DFT results

Compound & Space group & System & Functional & Remark & Result \\
\hline
GaPt$_6$Nb & P4/mmm & - & r²SCAN & - & density of states N(E) averaged over approximately E$_F$ ± 0.2 eV 0.275 states/eV per atom \\
Nb2S & P4/nmm & - & optB88-vdW & - & density of states N(E) averaged over approximately E$_F$ ± 0.2 eV 0.678 states/eV per atom \\
ZrScSb & P4/nmm & - & r²SCAN+D3(BJ)+SOC & - & average volume per atom 22.0 A^3/atom \\
In$_3$HfN$_4$ & Pm$\bar{3}$m & +1.6% biaxial strain in the (110) plane & SCAN+rVV10 & - & density of states N(E) averaged over approximately E$_F$ ± 0.2 eV 0.262 states/eV per atom; strain energy 4.117 meV per atom; average in-plane normal stress (+ tensile, − compressive) 3.951 GPa \\
ferroelectric LiNbO3 & R3c & - & PET-OMat-S (machine-learned potential) & - & frequency of the lowest Γ-point optical mode (negative values denote imaginary frequencies) 140.2 cm-1 \\
Al$_3$GaInAs$_5$ & Imm2 & - & r²SCAN & - & ε$_s$ 11.7 \\
Zr5Zn & P4/mmm & - & MACE-MPA-0 (machine-learned potential) & - & average volume per atom 21.8 A^3/atom \\
MoTi$_3$Ge$_2$ & P4/mmm & - & BLYP+SOC & doubtful: it includes the strain energy of another functional's geometry & E$_{form}$ -0.27 eV/atom \\
InGe & P4/mmm & - & r²SCAN & without LO-TO splitting & highest optical phonon frequency at Γ 125 cm-1 \\
RbCN & Pmmn & - & optB88-vdW & without LO-TO splitting & highest optical phonon frequency at Γ 2081 cm-1 \\
InAu$_5$F$_8$ & I$\bar{4}$m2 & - & SevenNet-0 (machine-learned potential) & - & frequency of the lowest Γ-point optical mode (negative values denote imaginary frequencies) -93.52 cm-1 \\
orthorhombic PbCsBr$_3$ & Pnma & +0.8% uniaxial strain along [001] & LDA & - & computed band gap 2.68 eV \\